Computed values

Q: What does HISS give for Ga1 Hf2 N1 (P6_3/mmc, no. 194)?
A: The cell volume per atom is 15 Å^3/atom.

Q: What does rVV10 give for In3Ga5Se5S3 (P3m1) (at 4 GPa)?
A: The cell volume per atom is 24 Å^3/atom.

Q: What does PBEsol give for SrFe2F6 (P-31m)?
A: The cell volume per atom is 14 Å^3/atom.

Q: What does LDA give for Ag1 H6 In1 Ru1 (P312, no. 149)?
A: The cell volume per atom is 9 Å^3/atom.

Task: estimate the PBEsol result for Au1 Mo1 Zr2 (P4/mmm, no. 123).
Answer: cell volume per atom 19 Å^3/atom

Q: What does HSE06 give for Cd1 Cu2 O4 Si1 (C2/m, no. 12)?
A: The cell volume per atom is 12 Å^3/atom.

Task: estimate the HSE06 result for Ba1 Ir1 O6 Pd1 (P312, no. 149) (biaxial ε∥ = -1.6%, (0001) plane).
Answer: cell volume per atom 15 Å^3/atom

Q: What does r²SCAN give for MgNi2In (P4/mmm)?
A: The cell volume per atom is 14 Å^3/atom.